DFT results

Q: What does r2SCAN meta-GGA give for Na$_{4}$Cu$_{4}$Se$_{3}$S (P$\bar{6}$m2)?
A: The optical dielectric constant calculated with r2SCAN is 7.44.